DFT results

Hg2PCl (P3m1)
functional: HSE
calculated electronic band gap: 0.0 eV

YScTa2O8 (P2), +1.6% biaxial strain in the (001) plane
functional: HSEsol
calculated electronic band gap: 5.7 eV

magnesium zinc sulfide MgZn<sub>2</sub>S<sub>3</sub> (P3m1, No. 156), +2% isotropic strain within the (0001) plane
functional: mBJ
calculated electronic band gap: 3.9 eV

silicon carbide (SiC) (P3m1, No. 156), +2% strain applied along the [0001] axis
functional: RPBE
calculated electronic band gap: 1.7 eV
observed: unstrained SiC (6H, P63mc): band gap 3.02 eV

CrB-type yttrium monosilicide (Cmcm, No. 63)
functional: LDA
calculated electronic band gap: 0.0 eV
observed: band gap 0 eV (metallic, no gap)

cadmium tin zinc oxide CdSn<sub>2</sub>ZnO<sub>4</sub> (Imm2, No. 44), 6 GPa
functional: r2SCAN+D3(BJ)
calculated electronic band gap: 0.5 eV

Bi1 In2 Sb1 Te6, isolated sheet, uniaxially strained by -2% along a shortest lattice vector
functional: GGA-PBE
calculated electronic band gap: 0.2 eV

CoPt<sub>3</sub>Cu<sub>2</sub> intermetallic (P3m1, No. 156), (11-20) biaxial strain, ε<sub>∥</sub> = -4.5%, ε<sub>⊥</sub> = 0
functional: GGA-PBEsol
calculated electronic band gap: 0.0 eV